crystal  space group  case  functional  remark  result
HfAl  Cmcm  interstitial N next to a vacancy of Al, in a hole beside the vacant site  r²SCAN  not checked against measurements; a lower pair with a displaced host atom isn't counted  ΔE_f relative to the most stable N site (Hf-rich limit set by E_f = 0 for a native defect) 0.86 eV; ΔE_f relative to the most stable N site (Al-rich limit set by E_f = 0 for a native defect) 2.19 eV; ΔE_f relative to the most stable N site (midpoint chemical potentials) 1.53 eV
Pd2Al3  P-3m1  interstitial N next to a vacancy of Al, vacancy on the 1a Al site  GGA-PBEsol  not checked against measurements; a lower pair with a displaced host atom isn't counted; only metastable, as the same atoms are lower as a pair  ΔE_f relative to the most stable N site (Pd-rich limit set by E_f = 0 for a native defect) 2.29 eV; ΔE_f relative to the most stable N site (Al-rich limit set by E_f = 0 for a native defect) 3.46 eV; ΔE_f relative to the most stable N site (midpoint chemical potentials) 2.71 eV
Al3Ni  Pnma  interstitial N next to a vacancy of Ni  GGA-PBEsol  not checked against measurements; a lower pair with a displaced host atom isn't counted  ΔE_f relative to the most stable N site (Al-rich limit set by E_f = 0 for a native defect) 0.00 eV; ΔE_f relative to the most stable N site (Ni-rich limit set by E_f = 0 for a native defect) 1.11 eV; ΔE_f relative to the most stable N site (midpoint chemical potentials) 0.19 eV
Al3V  I4/mmm  pair made of a N interstitial and an Al monovacancy, Al(4d) vacancy, DO22 structure  RPBE  not checked against measurements  ΔE_f relative to the most stable N site (Al-rich limit set by E_f = 0 for a native defect) 1.80 eV; ΔE_f relative to the most stable N site (V-rich limit set by E_f = 0 for a native defect) 0.39 eV; ΔE_f relative to the most stable N site (midpoint chemical potentials) 0.74 eV
Al3Sc  Pm-3m  interstitial N next to a vacancy of Al  r²SCAN  not checked against measurements  ΔE_f relative to the most stable N site (Al-rich limit set by E_f = 0 for a native defect) 1.20 eV; ΔE_f relative to the most stable N site (Sc-rich limit set by E_f = 0 for a native defect) 0.10 eV; ΔE_f relative to the most stable N site (midpoint chemical potentials) 0.54 eV